{"formula": "monoclinic LaY5Bi6", "sg": "C2/m", "xc": "r2SCAN", "d_min(Y–first shell) [angstrom]": 3.132, "maximum distance from Y to its first-shell neighbors [angstrom]": 3.195}